formula & space group & case & theory & remark & result & expt. \\
\hline
YScGa2N4 & P4/mmm & - & DFT-HSE06 & - & average volume per atom 11.5 Å3/atom & - \\
titanium arsenide & P6$_3$/mmc & uniaxially strained by +3% along [11-20] & DFT-r2SCAN & - & a 3.651 Å; c-axis length 11.92 Å; crystallographic density D$_x$ 5.823 g/cm^3; average nearest-neighbor distance ⟨d$_{NN}$⟩ 2.557 Å; shortest Ti–X distance (X in the first shell) 2.531 Å; longest Ti–X distance (X = first-shell neighbor) 2.659 Å & unstrained TiAs (α, TiAs type, P63/mmc): a = 3.642, c = 12.064 Å (298 K) \\
Na2In2S3Se & C2 & - & DFT-HSE06 & without LO-TO splitting & highest optical phonon frequency at Γ 333 1/cm & - \\
Mo₂Ta₂GeSi & P4mm & - & DFT-PBEsol & - & out-of-plane (c-axis) ρλ product 22.98 10⁻¹⁶ Ω m² & - \\
ordered Sc$_{0.5}$In$_{0.25}$Ga$_{0.25}$N & R3m & uniaxially strained by +0.8% along [0001] & PET-OMAD-S (machine-learned potential) & - & strain-induced change in total energy 0.697 meV/atom; uniaxial tensile stress (negative in compression) 2.589 GPa & - \\
MnCoNi10 & C2/m & - & MEAM (force field) & - & softest optical mode frequency at q = 0 (negative if unstable) 150.6 1/cm & - \\
SrAl2Si2O8 & P-3 & - & DFT-HSE06 & - & theoretical lowest direct bandgap 6.838 eV & - \\
IrNiCuAl$_3$ & P4mm & - & rev-vdW-DF2 & - & average volume per atom 12.9 Å3/atom & - \\